DFT results

| crystal | case | method | remark | ¹¹⁵In quadrupolar coupling constant C_Q [MHz] |
|---|---|---|---|---|
| underdense amorphous InGaZnO4 of density 4.75 g/cm³ | In atom (bonded to 6 O at 2.09 to 2.42 Å), defect-free, melt-quenched sample 2 | LAK on r2SCAN geometries | such values missed their lab check, which had only other elements; a learned potential made the glass | -280 |